Simulation summary

crystal & space group & system & method & remark & work function change relative to the clean surface [eV] \\
\hline
TiN & Fm-3m & adsorbed atomic H on the (100) surface, unreconstructed, with the step along [010], on the vicinal (501) surface with terraces 10.5 Å wide, one H per 8.4 Å of step, with H at the step, bonded to 1 Ti of the step's foot and 1 Ti of the step's edge & DFT-PBEsol & converged only to about 0.04 eV & 0.29 \\
Co & Fm-3m & foreign Al atom on the (111) crystal face, substitutional Al in the topmost Co layer at the base of a close-packed step (type B, triangular microfacet), Al–Al spacing 7.3 Å along the step, unreconstructed vicinal (332) with 11.3 Å terraces & DFT-PBEsol & converged only to about 0.04 eV & 0.03 \\
Ru & P63/mmc & Br atom adsorption on the (0001) surface, unreconstructed vicinal (01-19) surface, close-packed A-type step (square microfacet), alternating A and B steps, average terrace width 10.5 Å, one Br per 8.1 Å of step length, Br at a step site bound to 2 step-edge Ru & DFT-PBEsol & converged only to about 0.04 eV & 0.03 \\